First-principles data

DFT-r2SCAN predicts that the (1 0 0) facet of In$_{7}$AgRb$_{2}$ [P$\bar{4}$m2] has a surface energy σ of 0.44 J/m2.